- h-BN (P6_3/mmc), aluminum–aluminum defect pair (Al_B–Al_B), at the measured lattice, charge +1, spin 1/2, about C2 symmetry, nucleus: B with 3 N at 1.43 to 1.47 Å, 3.89 Å from the atom with the most spin, mean of 2 alike: HSE06 (remark: in a test radical the isotropic part was over 25% off the all-electron value) isotropic ¹¹B hyperfine coupling constant 2.08 MHz, A_dip(¹¹B) (A∥ = A_iso + 2A_dip) 1.42 MHz